DFT results

According to r2SCAN+U, erbium manganite [Pnma, orthorhombic] has a shortest Mn–O distance of 1.91 angstrom and a shortest Er–O distance of 2.21 angstrom. According to r2SCAN+rVV10, Ce2Sm2C2I2Br3 [C2/m, monoclinic] has a closest C–C contact distance of 1.39 angstrom, a shortest Sm–C distance of 2.24 angstrom, a shortest Ce–C distance of 2.67 angstrom, a shortest Sm–Br distance of 2.91 angstrom, a shortest Ce–Br distance of 3.10 angstrom and a shortest Sm–I distance of 3.14 angstrom. At the r2SCAN level, LaSc2 [P-3m1, trigonal] shows a closest Sc–Sc contact distance of 3.24 angstrom and a closest La–La contact distance of 3.42 angstrom. At the r2SCAN level, Li2PbCdO4 [I-42m, tetragonal] shows a shortest Li–O distance of 1.98 angstrom, a shortest Pb–O distance of 2.08 angstrom and a shortest Cd–O distance of 2.21 angstrom. According to r2SCAN, CaRh5P2 [Immm, orthorhombic] has a shortest Rh–P distance of 2.25 angstrom and a shortest Ca–Rh distance of 3.13 angstrom. At the r2SCAN level, K2AlHF4 [P4/mmm] shows a shortest Al–H distance of 1.75 angstrom, a shortest Al–F distance of 1.79 angstrom and a shortest K–F distance of 2.76 angstrom. According to r2SCAN, IrGe4 [Ccce] has a shortest Ir–Ge distance of 2.54 angstrom. According to r2SCAN, Sr4InGe [C2/c, monoclinic] has a shortest Sr–Ge distance of 3.24 angstrom and a shortest Sr–In distance of 3.53 angstrom. At the r2SCAN+rVV10 level, Sr2SnGeSe5 [Cmc2_1, orthorhombic] shows a shortest Ge–Se distance of 2.36 angstrom, a shortest Sn–Se distance of 2.69 angstrom and a shortest Sr–Se distance of 3.09 angstrom. According to r2SCAN, La2Ni3RuGe4 [P-4m2, tetragonal] has a shortest Ni–Ge distance of 2.41 angstrom, a shortest Ru–Ge distance of 2.46 angstrom and a shortest La–Ni distance of 3.18 angstrom. At the r2SCAN level, ordered Hf0.5Zr0.5PtSn [Pm, monoclinic] shows a shortest Hf–Pt distance of 2.74 angstrom, a shortest Pt–Sn distance of 2.74 angstrom and a shortest Zr–Pt distance of 2.76 angstrom. At the r2SCAN+U level, LaMnGeO5 [P-1] shows a shortest Ge–O distance of 1.74 angstrom, a shortest Mn–O distance of 1.87 angstrom and a shortest La–O distance of 2.37 angstrom. At the r2SCAN level, Ca5Si4 [C2/m, monoclinic] shows a closest Si–Si contact distance of 2.44 angstrom and a shortest Ca–Si distance of 3.02 angstrom. At the r2SCAN+rVV10 level, ordered ZnI0.5Br1.5 [Pmm2, orthorhombic] shows a shortest Zn–Br distance of 2.42 angstrom and a shortest Zn–I distance of 2.59 angstrom. According to r2SCAN, Y2W3Si4 [P21/c] has a closest Si–Si contact distance of 2.51 angstrom, a shortest W–Si distance of 2.52 angstrom and a shortest Y–Si distance of 2.80 angstrom. At the r2SCAN+U level, ZnCoTi(PO4)3 [R3c, rhombohedral] shows a shortest P–O distance of 1.51 angstrom, a shortest Ti–O distance of 1.87 angstrom, a shortest Co–O distance of 1.90 angstrom and a shortest Zn–O distance of 2.11 angstrom. According to r2SCAN+U, CuMgAs2O7 [P2_1/c, monoclinic] has a shortest As–O distance of 1.65 angstrom, a shortest Cu–O distance of 1.93 angstrom and a shortest Mg–O distance of 2.03 angstrom. According to r2SCAN, UCo2Zn20 [Fd-3m, cubic] has a shortest Co–Zn distance of 2.46 angstrom, a closest Zn–Zn contact distance of 2.60 angstrom and a shortest U–Zn distance of 3.01 angstrom. According to r2SCAN, Tl4SrZn3F12 [Im-3m, cubic] has a shortest Zn–F distance of 1.93 angstrom, a shortest Sr–F distance of 2.33 angstrom and a shortest Tl–F distance of 3.01 angstrom. At the r2SCAN level, CoNiPdPt [I-4m2, tetragonal] shows a shortest Co–Pd distance of 2.61 angstrom, a shortest Co–Pt distance of 2.61 angstrom and a shortest Ni–Pd distance of 2.61 angstrom. At the r2SCAN+rVV10 level, PON3F2 [P-1, triclinic] shows a closest N–N contact distance of 1.12 angstrom, a shortest P–O distance of 1.45 angstrom and a shortest P–F distance of 1.53 angstrom. At the r2SCAN level, RbRa2BiO5 [Immm] shows a shortest Bi–O distance of 2.12 angstrom, a shortest Ra–O distance of 2.68 angstrom and a shortest Rb–O distance of 3.28 angstrom. According to r2SCAN, WPt2Au [P4/mmm] has a shortest W–Pt distance of 2.72 angstrom and a closest Au–Au contact distance of 2.82 angstrom. According to r2SCAN+U, Cr3Ta8O24 [Pmm2, orthorhombic] has a shortest Ta–O distance of 1.81 angstrom and a shortest Cr–O distance of 1.91 angstrom.